Calculated properties

Calculations on Ca2MgZn16 (R3m) with DFT (r2SCAN) yield a unscreened plasma energy of free electrons of 4.88 eV, a least unscreened plasma energy over polarisations of 4.76 eV, a lowest plasmon of 11.80 eV, a plasmonic quality −ε1/ε2 at 633 nm of 0.39, a sunlight absorbed by an opaque piece of 27 % and a daylight through a 10 nm film of 13 %. Calculations on Rb2NiWS4 (Fddd) with r²SCAN+rVV10 yield a quadrupole coupling size (Ni) of 11.2 MHz, a highest NQR line (Ni) of 5.61 MHz, a field gradient Vzz (W) of -31.2 ×10²¹ V/m², a field gradient's asymmetry (W) of 0.13, a field gradient Vzz (S) of -3.01 ×10²¹ V/m² and a field gradient's asymmetry (S) of 0.52.